HSE06 with spin-orbit coupling run on BeCd3S4 in I-42m finished: difference between the direct and fundamental band gaps (HSE06+SOC) = 0.00 eV, HSE06 band gap reduction due to spin-orbit coupling = 0.03 eV
HSE06 with spin-orbit coupling run on BeCdS2 in Pna21 finished: difference between the direct and fundamental band gaps (HSE06+SOC) = 0.00 eV, HSE06 band gap reduction due to spin-orbit coupling = 0.02 eV
HSE06 with spin-orbit coupling run on ThTi2O6 in C2/c finished: difference between the direct and fundamental band gaps (HSE06+SOC) = 0.13 eV, HSE06 band gap reduction due to spin-orbit coupling = 0.04 eV
HSE06 with spin-orbit coupling run on Cd2GeS4 in I-4 finished: difference between the direct and fundamental band gaps (HSE06+SOC) = 0.00 eV, HSE06 band gap reduction due to spin-orbit coupling = 0.03 eV